First-principles data

r²SCAN predicts that orthorhombic Tm3GaO6 (Cmc2_1, no. 36) has a d_NN(Ga–O) of 1.83 Å and a d_NN(Tm–O) of 2.15 Å.
r²SCAN predicts that monoclinic Cs2Pt(CO3)2 (C2/m, no. 12) has a d_NN(C–O) of 1.24 Å, a d_NN(Pt–O) of 2.04 Å and a d_NN(Cs–O) of 3.02 Å.
r²SCAN gives BaAu4In2 (I4/mcm) a shortest Au–Au distance of 2.79 Å, a d_NN(Au–In) of 2.84 Å and a d_NN(Ba–Au) of 3.44 Å.
r²SCAN gives orthorhombic HfTiIr (Imma, no. 74) a d_NN(Ti–Ir) of 2.60 Å and a d_NN(Hf–Ir) of 2.95 Å.
r²SCAN predicts that monoclinic Rb2(NH3)2C2 (C2/m, no. 12) has a d_NN(N–H) of 1.03 Å, a shortest C–C distance of 1.26 Å and a d_NN(Rb–N) of 3.12 Å.
r2SCAN+rVV10 gives monoclinic RhGeTe4 (C2/m, no. 12) a d_NN(Rh–Te) of 2.65 Å and a d_NN(Ge–Te) of 2.77 Å.
r²SCAN predicts that tetragonal YSc4Ir5 (P4/mmm, no. 123) has a d_NN(Sc–Ir) of 2.76 Å and a d_NN(Y–Ir) of 2.96 Å.
r2SCAN+rVV10 gives tetragonal Ba4SbTe2 (I4_1/amd, no. 141) a d_NN(Ba–Te) of 3.41 Å and a d_NN(Ba–Sb) of 3.48 Å.
r²SCAN predicts that PuRhP (P63/mmc) has a d_NN(Rh–P) of 2.37 Å and a d_NN(Pu–Rh) of 3.05 Å.
r²SCAN gives tetragonal Ti2Co2IrPtZn2 (P-4m2, no. 115) a d_NN(Ti–Co) of 2.58 Å, a d_NN(Ti–Ir) of 2.58 Å, a d_NN(Co–Zn) of 2.60 Å and a d_NN(Pt–Zn) of 2.60 Å.
r2SCAN+U+rVV10 predicts that monoclinic CoCl2·4H2O (P2_1/c, no. 14) has a d_NN(O–H) of 0.97 Å, a d_NN(Co–O) of 2.07 Å and a d_NN(H–Cl) of 2.13 Å.
r²SCAN predicts that tetragonal La4CmN5 (I4, no. 79) has a shortest Cm–N bond length of 2.29 Å and a d_NN(La–N) of 2.49 Å.